First-principles data

RbCuAuBr₆ (space group P1) by r²SCAN+rVV10 shifted to the HSE06 gap => n(0) 2.21, electronic part of the relative permittivity (ε_el) 4.90, real refractive index (589 nm) 2.86, long-wavelength Δn 0.722, optical birefringence at 589 nm 1.672, absorption threshold for vertical transitions at α = 1 μm⁻¹ 2.04 eV
GaGeS (space group R3̄m) by r²SCAN+rVV10 => electron effective mass for density of states calculations 0.16 m_e, conduction band effective density of states N_c at room temperature 1.6e+18 cm⁻³, E_CB2 − E_CB1 0.98 eV, m_h 0.39 m_e, density of states effective mass of holes 1.6 m_e, effective valence band density of states (300 K) 5.1e+19 cm⁻³
Ag3NbS4 (space group Pmn21) by r2SCAN meta-GGA => hole effective mass along b 0.73 m_e, hole mass along the a-axis 1.1 m_e, m_h* (∥ c) 1.3 m_e
C₂₆H₃₀N₈O₆S₂ (space group P1̄) by HSE06 hybrid DFT => calculated min. direct gap 2.73 eV, calculated fundamental gap including spin–orbit effects 2.73 eV